formula; system; method; remark; E_V-referenced ε(+1/0) of bixbyite In2O3 [eV]
an O vacancy with 2 N in place of 2 O beside it near the interface of amorphous Al2O3 on bixbyite In2O3(001); 0.0 Å into the bixbyite In2O3 from interface 1; r²SCAN; "one site in one model; a metastable level in HSE06; the defect moves or rebonds away from this site; includes a wider rearrangement of the stack; the same calculation in HSE06 missed its lab check"; 1.03